{"compound": "KBaTaNb4O9", "space_group": "P4mm, #99", "method": "DFT (r2SCAN)", "formation energy from the elements [eV per atom]": -2.72}
{"compound": "orthorhombic gadolinium disilicate", "space_group": "Pnma, #62", "method": "an estimate of Ce³⁺'s light (r2SCAN+U ΔSCF and a learned potential's force constants)", "predicted Stokes shift ΔS of the Ce³⁺ activator [eV]": 0.33, "estimated spectral width of each of the two luminescence bands of trivalent cerium at 300 K [meV]": 236}
{"compound": "Ni4Al3Si2", "space_group": "R-3m", "method": "DFT (r2SCAN)", "volume per atom [Å³/atom]": 12.3}
{"compound": "Ta3Ru5", "space_group": "Pbam, #55", "method": "DFT (r2SCAN)", "bulk modulus B0 [GPa]": 276}
{"compound": "ordered InSe0.75S0.25", "space_group": "P6_3mc, #186", "system": "(11-20) slab", "method": "r2SCAN+rVV10", "surface energy [J m-2]": 0.77}
{"compound": "ordered Hf0.5Zr0.5O2", "space_group": "Cmmm, #65", "method": "DFT (r2SCAN)", "formation energy ΔEcp relative to the most competing phases [meV per atom]": 52}
{"compound": "Ni2GaAlSi", "space_group": "P3m1, #156", "system": "(01-11) slab", "method": "DFT (r2SCAN)", "remark": "on the Al side of (01−11), next to Ni", "dissociative adsorption barrier of gas-phase H2 (r2SCAN) [eV]": 0.09, "ΔE‡_diss(H2*, r²SCAN) [eV]": 0.22, "r2SCAN saddle-point energy for H2 dissociation [eV]": 0.09}
{"compound": "Zn2Al3Sb3Te2", "space_group": "C2", "method": "DFT (r2SCAN)", "static relative permittivity εr screening a point charge": 11.6}
{"compound": "PbGeClF3", "space_group": "P2_13, #198", "method": "r2SCAN+rVV10", "bulk modulus B0 [GPa]": 25}
{"compound": "NiBe3", "space_group": "I4/mmm, #139", "system": "(001) slab, treated as non-magnetic", "method": "DFT (r2SCAN)", "surface energy [J m-2]": 2.56}
{"compound": "CuGe2N3", "space_group": "Cmc2_1, #36", "method": "DD-RSH-CAM with spin-orbit coupling", "calculated DD-RSH-CAM minimum direct gap minus fundamental gap [eV]": 0.16}
{"compound": "SrSiN2", "space_group": "P21/c", "method": "DFT (r2SCAN)", "hydrogenic donor binding energy [meV]": 39.9, "effective Bohr radius of a hydrogenic donor [angstrom]": 12.5, "static relative permittivity εr screening a point charge": 14.5}